Q: What does GGA-PBEsol give for ZnTaVO6 (space group P1) (under biaxial strain of +3% in the (001) plane)?
A: The lattice constant a is 3.850 Å, the lattice constant b is 5.479 Å, the lattice constant c is 6.727 Å, the density is 4.862 g/cm³, the mean distance to the nearest neighbour is 1.793 Å and the shortest distance from Zn to its first shell of neighbours is 1.897 Å.

As measured, FeIr3 (chengdeite, Pm-3m) has a density of 19.3 g/cm³ (X-ray density).
Q: What does GGA-PBEsol give for FeIr3 (space group P4/mmm)?
A: The lattice constant a is 3.769 Å, the lattice constant c is 3.763 Å, the density is 19.65 g/cm³, the mean distance to the nearest neighbour is 2.663 Å, the shortest distance from Ir to its first shell of neighbours is 2.663 Å and the longest distance from Ir to its first shell of neighbours is 2.665 Å.

Q: What does r²SCAN give for V2Pt3Zn (space group P4/mmm) (ε_[001] = +0.75%, uniaxial)?
A: The lattice constant a is 2.723 Å, the lattice constant c is 11.42 Å, the density is 14.76 g/cm³, the mean distance to the nearest neighbour is 2.686 Å, the shortest distance from Pt to its first shell of neighbours is 2.668 Å and the longest distance from Pt to its first shell of neighbours is 2.730 Å.

Task: estimate the rVV10 result for PbCdTe2 (space group P3m1).
Answer: lattice constant a 4.501 Å, lattice constant c 16.21 Å, density 6.713 g/cm³ and mean distance to the nearest neighbour 2.984 Å